Computed values

r²SCAN+U predicts that Ag2Fe2ZrO5 in C2/m has a volume of 13.6 Å³/atom.
r2SCAN gives Cu3V4O12 in Im-3 a formation energy of -1.96 eV/atom.